According to WC, rhombohedral germanium telluride (-1.6% isotropic strain within the (0001) plane) has a calculated smallest direct gap of 0.452 eV. At the DFT-PBE level, chalcopyrite CuAlS2 (I-42d) (+1% uniaxial strain along [001]) shows a mean transverse strain of -0.385 %.